Computed values

formula, symmetry, system, functional, remark, result
TiMoAlC, P-3m1, at 4 GPa, GGA-PBEsol, -, average DOS within approximately ±0.2 eV of the Fermi level 0.302 states/eV per atom
TiTaAl6, C2/m, -, WC, -, average DOS within approximately ±0.2 eV of the Fermi level 0.312 states/eV per atom
Al2NP, P-4m2, -, r²SCAN+SOC, -, average DOS within approximately ±0.2 eV of the Fermi level 0.057 states/eV per atom
ZrVCN, P4/mmm, on the lattice of ZrNbCN, GGA-PBEsol, -, average DOS within approximately ±0.2 eV of the Fermi level 0.612 states/eV per atom; average electron speed at the Fermi level 3.947 10⁵ m/s; spin polarization near the Fermi level 20.65 %; VRH shear modulus G 144.1 GPa; Young's modulus (Voigt–Reuss–Hill average) 342.2 GPa; elastic modulus C11 404.4 GPa
Co3Pt2Pd, P4/mmm, -1.6% uniaxial strain along [110], GGA-PBEsol, -, average DOS within approximately ±0.2 eV of the Fermi level 1.117 states/eV per atom; spin polarization near the Fermi level -67.32 %; largest on-site spin moment 1.846 μB; uniaxial tensile stress (negative in compression) -3.380 GPa
TaNbC2, R-3m, on the lattice of TaMoC2, GGA-PBE, -, average DOS within approximately ±0.2 eV of the Fermi level 0.319 states/eV per atom; average electron speed at the Fermi level 7.757 10⁵ m/s
W2CoAl5, P4/mmm, +0.5% uniaxial strain along [100], LAK, -, average DOS within approximately ±0.2 eV of the Fermi level 0.261 states/eV per atom; spin polarization near the Fermi level -63.00 %; largest on-site spin moment 1.842 μB
W3GeSi5, Fmm2, -, PBE+SOC, doubtful, average DOS within approximately ±0.2 eV of the Fermi level 0.092 states/eV per atom